First-principles data

When FrLi3S2 (P-3m1) is calculated with r2SCAN+SOC, the orientationally averaged effective hole mass (harmonic average) is 2.915 m0.

We ran mBEEF on Ba3GeS4O (R3m) (remark: doubtful) and found that its orientationally averaged effective hole mass (harmonic average) is 1.162 m0.

When SnCO2Cl (C2/m) is calculated with r2SCAN+rVV10, the orientationally averaged effective hole mass (harmonic average) is 1.018 m0.

We ran HSEsol on Na2Li2Ca4SbAsP2 (Pm) and found that its orientationally averaged effective hole mass (harmonic average) is 0.933 m0, its G_VRH is 19.16 GPa, its Young's modulus (Voigt–Reuss–Hill average) is 49.23 GPa, its highest Gamma-point phonon wavenumber of the calculated cell is 336.1 cm^-1, its mixing energy relative to NaLiCa2AsP and NaLiCa2SbP in the Pm structure is 1.740 meV atom⁻¹ and its νH is 0.285.

When BaSrAuAs (F-43m) is calculated with PBEsol, the orientationally averaged effective hole mass (harmonic average) is 0.224 m0, the G_VRH is 24.63 GPa, the Young's modulus (Voigt–Reuss–Hill average) is 62.39 GPa, the C11 is 88.68 GPa and the C12 is 22.52 GPa.

We ran rMS-RPBEl on BaZrAs2O8 (P-3) and found that its orientationally averaged effective hole mass (harmonic average) is 2.160 m0.

We ran r2SCAN on NaAlSnTe4 (I-4) (remark: doubtful) and found that its orientationally averaged effective hole mass (harmonic average) is 1.141 m0.

When YSbO4 (P21/c) is calculated with r2SCAN+D3(BJ), the orientationally averaged effective hole mass (harmonic average) is 2.642 m0.

When InAl2Te3 (C2/m) is calculated with rVV10, the orientationally averaged effective hole mass (harmonic average) is 0.397 m0, the G_VRH is 12.25 GPa, the Young's modulus (Voigt–Reuss–Hill average) is 31.20 GPa, the highest Gamma-point phonon wavenumber of the calculated cell is 398.5 cm^-1 and the νH is 0.274.

When RbBaSb (P4/nmm) is calculated with MGGAC (remark: doubtful), the orientationally averaged effective hole mass (harmonic average) is 1.369 m0.

When SrCdO2 (R-3m) is calculated with PBEsol (remark: doubtful), the orientationally averaged effective hole mass (harmonic average) is 0.978 m0.

When Ba3Sc2S6 (I4/mmm) is calculated with r2SCAN-L, the orientationally averaged effective hole mass (harmonic average) is 0.696 m0.

We ran mTASK on CaGeAs2O8 (C2/m) (remark: doubtful) and found that its orientationally averaged effective hole mass (harmonic average) is 1.948 m0.

We ran PBEsol on BaCdOPo (P63mc) and found that its orientationally averaged effective hole mass (harmonic average) is 0.190 m0, its G_VRH is 17.29 GPa, its Young's modulus (Voigt–Reuss–Hill average) is 45.28 GPa, its C11 is 72.56 GPa and its C12 is 40.05 GPa.

We ran LDA on SrCaBiSbO6 (R3) (remark: doubtful) and found that its orientationally averaged effective hole mass (harmonic average) is 1.458 m0.

We ran LDA on ZnGa2SeSTe2 (P1) and found that its orientationally averaged effective hole mass (harmonic average) is 0.242 m0 and its mixing energy relative to ZnGa2S2Te2 and ZnGa2Se2Te2 in the P1 structure is 1.150 meV atom⁻¹.

When BaCd2O3 (Immm) is calculated with r2SCAN+rVV10 (remark: doubtful), the orientationally averaged effective hole mass (harmonic average) is 0.854 m0.

We ran r2SCAN on Rb2CaMgAs2 (P-4m2) (remark: doubtful) and found that its orientationally averaged effective hole mass (harmonic average) is 1.786 m0.

We ran r2SCAN on Ca6SeTe2S3 (C2) and found that its orientationally averaged effective hole mass (harmonic average) is 0.434 m0, its highest Gamma-point phonon wavenumber of the calculated cell is 261.6 cm^-1 and its mixing energy relative to Ca6SeTe5 and Ca6SeS5 in the C2/m structure is 48.61 meV atom⁻¹.

We ran HSE06 on NaAgMgSnS4 (I-4) (remark: doubtful) and found that its orientationally averaged effective hole mass (harmonic average) is 0.821 m0.

When Ga5AlSb6 (R3) is calculated with r2SCAN-L, the orientationally averaged effective hole mass (harmonic average) is 0.084 m0.

When Ba2SnF6 (Immm) is calculated with WC, the orientationally averaged effective hole mass (harmonic average) is 2.658 m0.

When CdIn2S2Se2 (C2) is calculated with r2SCAN+D3(BJ), the orientationally averaged effective hole mass (harmonic average) is 0.386 m0.

We ran r2SCAN on Na2ThAs2 (P-3m1) (remark: doubtful) and found that its orientationally averaged effective hole mass (harmonic average) is 0.999 m0.

When Pb7S3Se4 (R3m) is calculated with optPBE-vdW (remark: doubtful), the orientationally averaged effective hole mass (harmonic average) is 0.116 m0.

When SrAcInO4 (I4mm) is calculated with HLE16 (remark: doubtful), the orientationally averaged effective hole mass (harmonic average) is 2.475 m0.

When CaAl2Se4 (I-4) is calculated with r2SCAN (remark: doubtful: two programs disagree under PBEsol), the orientationally averaged effective hole mass (harmonic average) is 1.064 m0.

We ran PBEsol on Ru3As10P2 (P-1) (remark: doubtful) and found that its orientationally averaged effective hole mass (harmonic average) is 0.481 m0.

We ran LDA on InAl4Sb5 (I-4) and found that its orientationally averaged effective hole mass (harmonic average) is 0.151 m0.

When In3GaAlAs5 (Cm) is calculated with r2SCAN, the orientationally averaged effective hole mass (harmonic average) is 0.102 m0, the G_VRH is 34.68 GPa, the Young's modulus (Voigt–Reuss–Hill average) is 88.02 GPa, the νH is 0.269, the hardness (Vickers, empirical estimate) is 5.237 GPa and the polycrystalline longitudinal sound velocity is 4.595 km s⁻¹.

When SrLaS2F (P4/nmm) is calculated with PBEsol (remark: doubtful: the gap is so narrow that the bands may be inverted), the orientationally averaged effective hole mass (harmonic average) is 1.167 m0.

We ran BEEF-vdW on Ba2Ac2O4IBr (Amm2) (remark: doubtful) and found that its orientationally averaged effective hole mass (harmonic average) is 2.081 m0.